First-principles data

r2SCAN gives Ti3InN (Cmmm) a calculated band-gap energy of 0.00 eV.

HSE06 predicts that AlAuTe2 (P-1, triclinic) has a calculated band-gap energy of 1.72 eV.